{"formula": "InGaAsSb", "sg": "P2221", "case": "(110) surface, 8.6 Å film", "xc": "hybrid DFT (HSE06)", "remark": "doubtful: it includes the strain energy of another functional's geometry", "surface energy [J/m^2]": 0.44}
{"formula": "Al₃NiPt", "sg": "P3m1, #156", "case": "iridium at the platinum position, on 1 of 6 sublattice sites", "xc": "TPSS", "remark": "doubtful: it includes the strain energy of another functional's geometry", "substitution energy [eV]": 0.35}
{"formula": "Al₅Ni₂Zr(100)", "sg": "I4/mmm, #139", "case": "thickness t = 6.0 Å", "xc": "SG4", "electronic density of states near the Fermi level (within about 0.2 eV) [states/eV per atom]": 0.444}
{"formula": "Bi₄In₂Ba₃(010)", "sg": "C2/m, #12", "case": "thickness t = 9.8 Å", "xc": "optB88-vdW", "remark": "doubtful: it includes the strain energy of another functional's geometry", "surface energy [J/m^2]": 0.58}
{"formula": "Nb10Ge7", "sg": "P-31m", "case": "neutral H interstitial, 34-atom cell", "xc": "DFT (r2SCAN)", "maximum host-atom displacement [angstrom]": 0.053}
{"formula": "CrMo₃Nb₄(110)", "sg": "P4/mmm, #123", "case": "thickness t = 4.5 Å", "xc": "DFT-PBEsol", "net spin moment [μB/atom]": 0.23}
{"formula": "ZnNaSO₄F", "sg": "C2/c, #15", "case": "neutral vacant sulfur site, pure-element reservoirs, 32-atom supercell", "xc": "DFT (LDA)", "remark": "doubtful: it includes the strain energy of another functional's geometry", "ΔE_f [eV]": 14.22}
{"formula": "Mo2S3Te", "sg": "P2/m", "case": "sheet, 2 layers", "xc": "HSE06+D3", "EA [eV]": 3.43}
{"formula": "CoLaBN(100)", "sg": "P4/nmm, #129", "case": "thickness t = 5.5 Å", "xc": "MACE-MPA-0 (machine-learned potential)", "surface energy [J/m^2]": 1.80}
{"formula": "Zr₂S₃Se", "sg": "C2/m, #12", "xc": "rVV10", "enthalpy of formation [eV per atom]": -1.59}
{"formula": "BiYLaTe", "sg": "R3m, #160", "case": "selenium at the tellurium position, on 1 of 7 sublattice sites", "xc": "hybrid DFT (HSE06)", "electronic density of states near the Fermi level (within about 0.4 eV) [states/eV per atom]": 0.375}
{"formula": "Cu4Zn3Al2", "sg": "P-3m1", "case": "(10-10) surface, 14.3 Å film", "xc": "r2SCAN+rVV10", "remark": "doubtful: the cells may differ in a second way, such as a distortion that only some of them made, so their differences needn't come from the stated change", "E_vac − E_F [eV]": 4.43}
{"formula": "Cu₃P₂O₈", "sg": "R3, #146", "case": "neutral vacant phosphorus site (site 1 of 2), cell size N_atoms = 26", "xc": "hybrid DFT (HSE06)", "remark": "not the ground state", "computed E_gap (HOMO-LUMO) [eV]": 1.914, "net spin magnetic moment per cell [μ_B]": 5, "maximum spin magnetic moment on a single atom [μ_B]": 0.783}
{"formula": "AlHf₄P(101)", "sg": "P4/mcc, #124", "case": "thickness t = 6.1 Å", "xc": "MVS", "E_vac − E_F [eV]": 3.55}
{"formula": "Pd4Au3In2", "sg": "C2/m", "xc": "SOGGA", "enthalpy of formation [eV per atom]": -0.37}
{"formula": "AlGaS₃", "sg": "R32, #155", "case": "phosphorus at the sulfur position (site 1 of 2), on 1 of 24 sublattice sites", "xc": "PET-OMat-S (machine-learned potential)", "substitution energy [eV]": 1.70}